Computed values

* hydrogen interstitial defect in a-Ga-Zn-O, Ga/Zn = 1/5, simulation cell of 150 atoms, sample ID 6: DD-PBE0 + transition-state theory with r2SCAN prefactors (remark: a learned potential made the glass; the activation energy is too high, to judge by measurements) activation energy of the defect's diffusivity (charge +1, 100 to 400 °C) 1.41 eV, log10 of the diffusivity's Arrhenius prefactor in cm²/s (charge +1, 100 to 400 °C) -1.6